Calculated properties

the 2nd TS of Sc-N scission in ScN wet etching (etchant H3PO4, water solvent, cluster model Sc(OH)F(H2O)-NHSc(OH)2(H2O)) (3 further explicit waters, etchant at 1 mol/L, a path on which the metal first binds the new group; at this point: Sc-N breaks and H transfer) was studied in ωB97M-V/SMD//B3LYP-D4, where its Sc-N Wiberg bond order (bond to the leaving group) equals 0.12, its intrinsic atomic orbital charge on the central Sc equals 1.42 e and its intrinsic atomic orbital charge on the leaving N equals -1.01 e.